Simulation summary

Zr3Ni7P4 (C2/m) / DFT (r2SCAN) / worst-axis resistivity scaling figure of merit ρ0 × λ 39.6 ×10⁻¹⁶ Ω m²
Sc6PdCu2 (Immm) / DFT (r2SCAN) / worst-axis resistivity scaling figure of merit ρ0 × λ 29.8 ×10⁻¹⁶ Ω m² / degree of transport spin polarisation 3 %
EuCo2As2 (I4/mmm) / DFT (r2SCAN) / worst-axis resistivity scaling figure of merit ρ0 × λ 17.8 ×10⁻¹⁶ Ω m² / degree of transport spin polarisation 33 %
Pd12Au3In (P4/mmm) / DFT (r2SCAN) / worst-axis resistivity scaling figure of merit ρ0 × λ 9.85 ×10⁻¹⁶ Ω m² / degree of transport spin polarisation 3 %
La2Ni2Sb (P4/mbm) / DFT (r2SCAN) / worst-axis resistivity scaling figure of merit ρ0 × λ 31.3 ×10⁻¹⁶ Ω m²
Hf4NbIn3 (P4/mmm) / DFT (r2SCAN) / worst-axis resistivity scaling figure of merit ρ0 × λ 135 ×10⁻¹⁶ Ω m²
Rb3CaAs2O6 (P-3m1) / DFT (r2SCAN) / worst-axis resistivity scaling figure of merit ρ0 × λ 90.4 ×10⁻¹⁶ Ω m² / degree of transport spin polarisation -100 %
Y3Ir2Si (Pnma) / DFT (r2SCAN) / worst-axis resistivity scaling figure of merit ρ0 × λ 39.6 ×10⁻¹⁶ Ω m²